{"compound": "hafnium zirconium tin oxide (Hf2ZrSnO8)", "space_group": "Pmm2, orthorhombic", "method": "r²SCAN", "effective mass of electrons [m₀]": 0.47}
{"compound": "SnGeS3Se", "space_group": "P1, triclinic", "method": "DFT-LDA", "cell volume per atom [Å3/atom]": 24}
{"compound": "Mg2GeO2Se2", "space_group": "Cm, monoclinic", "system": "under uniaxial strain of -1.5% in the [010] direction", "method": "HSE06@PBE", "calculated direct band gap [eV]": 1.625}
{"compound": "Cs2CdPbBr6", "space_group": "P4/mmm", "system": "+3% biaxial strain in the (100) plane, other dimensions held", "method": "PET-MAD-S 1.6 (machine-learned potential)", "strain energy per atom [meV/atom]": 11.01, "⟨σ∥⟩ (tension positive) [GPa]": 1.420}